First-principles data

revPBE gives NiAg3 [P4/mmm] a mean carrier speed at the Fermi energy of 5.471 10⁵ m/s. PBE gives L10 NiCu [P4/mmm] a mean carrier speed at the Fermi energy of 2.810 10⁵ m/s. PBE predicts that Cu1 Hf2 Ni1 [Amm2] ((010) in-plane biaxial strain of +1.6%) has a mean carrier speed at the Fermi energy of 2.135 10⁵ m/s. PBE gives N1 Zr1 [P63/mmc] (under biaxial strain of +3% in the (0001) plane, other dimensions fixed) (remark: doubtful) a mean carrier speed at the Fermi energy of 4.457 10⁵ m/s. PBE gives Al [Fm-3m] (remark: doubtful) a mean carrier speed at the Fermi energy of 14.40 10⁵ m/s. BLYP predicts that N1 V1 [P63/mmc] (P = 9 GPa) (remark: doubtful) has a mean carrier speed at the Fermi energy of 2.207 10⁵ m/s. revTPSS gives Ga1 In1 N1 Sb1 [R3m] (remark: doubtful) a mean carrier speed at the Fermi energy of 4.441 10⁵ m/s. PBEsol gives In1 Ni2 Sb1 [P4/mmm] a mean carrier speed at the Fermi energy of 5.205 10⁵ m/s.